Simulation summary

r²SCAN predicts that cubic Li2S (110) (thickness t = 16.1 Å) has an ionisation energy of 5.7 eV.
HSE12+SOC gives a (100) slab of tetragonal yttrium bismuth vanadium oxide (YBiV2O8) (I-4m2) (thickness t = 10.8 Å) an ionisation energy of 8.3 eV.